compound  symmetry  system  method  remark  result
beta-diniobium carbide  -  Sn atom occupying a Nb lattice site, 1 in 18  GGA-PBEsol  doubtful: the average over energy may be far from the value at the Fermi level itself, and can even change the other way  density of states N(E) averaged over approximately E_F ± 0.4 eV 0.476 states/eV per atom
TeP2O6Cl2  P-3, no. 147  -  HLE16  -  mean electronic dielectric constant ε_∞ 2.668; isotropically averaged refractive index n(λ → ∞) 1.633; n_e − n_o -0.045
Ga3SeS2  Cm, no. 8  2D form, 2 layers  r2SCAN+D3(BJ)  -  calculated minimum direct band gap 2.282 eV
ScAuIn  P-62m, no. 189  (10-10) surface plane, 11.0 Å film  r2SCAN+SOC  doubtful  density of states N(E) averaged over approximately E_F ± 0.2 eV 0.602 states/eV per atom
La2Au7Al3  P2/m, no. 10  neutral B interstitial, 24-atom cell  r²SCAN  -  density of states N(E) averaged over approximately E_F ± 0.4 eV 0.385 states/eV per atom
Ni8Zn3Hg3Ge2  Amm2  -  GGA-PBEsol  -  enthalpy of formation -0.06 eV atom⁻¹
YCu6O8  Fm-3m, no. 225  neutral Y vacancy, 60-atom cell  DFT-LDA  -  density of states N(E) averaged over approximately E_F ± 0.4 eV 0.509 states/eV per atom
BiGaO3  R-3, no. 148  (11-20) surface plane, 7.8 Å film  HISS  -  ionisation energy 7.51 eV